Simulation summary

With HSE06 on r²SCAN geometries, we obtain for an O atom (bonded to 1 In, 1 Ga and 1 Zn; 3.77 Å from the defect) at interstitial H (charge -1; as a hydroxyl; nearest metals Zn at 2.4 Å, Ga at 2.4 Å, Ga at 2.5 Å, Ga at 2.6 Å and In at 2.7 Å) in amorphous InGaZnO4 of low density (5.53 g/cm³) (remark: such values missed their lab check; a learned potential made the glass; metals trap two of the electrons, and in HSE06 such forms are almost never as stable as charge +1; includes a lasting rearrangement of the glass) a quadrupole coupling C_Q of ¹⁷O of 5.20 MHz.